First-principles data

## cubic BP, -2.4% strain along [001], no Poisson relaxation
GGA-PBEsol results
E_strained − E_unstrained: 7.321 meV per atom
axial stress under uniaxial loading (tensile positive): -8.530 GPa

## B20 RuGe (space group P213), -1% uniaxial strain along [110]
r²SCAN results
E_strained − E_unstrained: 1.099 meV per atom
axial stress under uniaxial loading (tensile positive): -2.479 GPa